First-principles data

| crystal | symmetry | system | functional | bulk modulus [GPa] |
|---|---|---|---|---|
| Al3NiRh | P3m1 | - | r²SCAN | 151 |
| Pb3Zn3S2Se4 | Cm | - | MACE-MPA-0 (machine-learned potential) | 30 |
| Ga3GeSr4 | Pmm2 | - | SevenNet-0 (machine-learned potential) | 28 |
| AgCuHgSnTe4 | I-4 | - | SevenNet-0 (machine-learned potential) | 40 |
| BaCu2P2 | I4/mmm | - | PET-OMat-S (machine-learned potential) | 65 |
| Mo3Nb3Ni2 | P4mm | - | HSE | 217 |
| Ni7Pd | P-6m2 | - | MACE-MPA-0 (machine-learned potential) | 195 |
| FeRu3 | Pmm2 | - | MACE-MPA-0 (machine-learned potential) | 248 |
| C6Ta5V | C2/m | - | PET-MAD-S 1.6 (machine-learned potential) | 258 |
| Ni2AgCu6Sn3 | Imm2 | - | SevenNet-0 (machine-learned potential) | 126 |
| Cu3Nb4 | P6/mmm | - | r²SCAN | 181 |
| YSc2InC | P4/mmm | - | SevenNet-0 (machine-learned potential) | 87 |
| AlIn5P3Sb3 | Amm2 | - | MACE-MPA-0 (machine-learned potential) | 52 |
| Nb3SnO8 | P2 | - | PET-OMat-S (machine-learned potential) | 86 |
| Sr3In2O5Te | P4/mmm | - | HSE | 85 |
| AlC2TiV2 | P6_3/mmc | - | MACE-MPA-0 (machine-learned potential) | 211 |
| Au2AlGaO4 | R-3m | - | r²SCAN | 187 |
| CLu2 | R-3m | on the lattice of Y2C | CHGNet 0.3.0 (machine-learned potential) | 25 |
| Pt2Si2TiZr | P-4m2 | - | N12 | 174 |
| Ba2O5Sc2 | P4/mmm | - | GGA-PBEsol | 117 |
| Ni2PbGa2 | P63/mmc | on the lattice of Pt2PbGa2 | GGA-PBEsol | 39 |
| CrSb2Zr6 | P-62m | - | PET-OMat-S (machine-learned potential) | 103 |
| HgZn5S5Se | P3m1 | - | r²SCAN | 72 |
| Ag2SeSiSrTe3 | P1 | - | MACE-MPA-0+D3(BJ) (machine-learned potential) | 35 |